{"compound": "interstitial oxygen near the interface between amorphous HfO2 and the underlying amorphous In2O3", "system": "2.4 Å into the amorphous HfO2 from interface 1, bonded to 1 Hf + 2 O at charge +2, bonded to 2 Hf + 2 In at charge -2", "method": "hybrid DFT (HSE06)", "remark": "one site in one model; a metastable level; the defect moves or rebonds away from this site; this method missed its lab check; includes rebonding", "vertical level above valence band of amorphous In2O3 (charge -1 to -2) [eV]": 2.57, "relaxation energy after the vertical transition (charge -1 to -2) [eV]": 1.58, "mass-weighted displacement ΔQ between the charge states (-1/-2) [amu^½ Å]": 12.9}